{"formula": "Ba4ZrTaRu2O12", "sg": "R-3m", "case": "-0.5% (0001) biaxial strain", "xc": "DFT (PBEsol)", "remark": "doubtful: the average over energy may be far from the value at the Fermi level itself, and can even change the other way", "near-Fermi-level density of states (DOS, window half-width ≈ 0.4 eV) [states/eV per atom]": 0.299, "spin polarisation near the Fermi level [%]": -61.80}
{"formula": "HgCd2SSe2", "sg": "Imm2", "xc": "DFT (PBEsol)", "incompressibility [GPa]": 55}